Computed values

Formula, Symmetry, Case, Method, Remark, Result
trigonal BeZnTe₂, P3m1, "(112̄0) facet, 4.1 Å film", MACE-MPA-0 (machine-learned potential), -, surface formation energy 0.18 J/m^2
tetragonal Ag₈Sn, I4/mmm, "(001) facet, 4.1 Å film", HISS, doubtful, electronic density of states near the Fermi level (within about 0.2 eV) 0.302 states/eV per atom